Compound & Space group & Method & Mean Bader effective charge Q_B of Tl [e] & Mean Bader effective charge Q_B of Cu [e] & Mean Bader effective charge Q_B of O [e] \\
\hline
TlCu2O2 & Imma & r²SCAN+U & 0.65 & 0.81 & -1.13 \\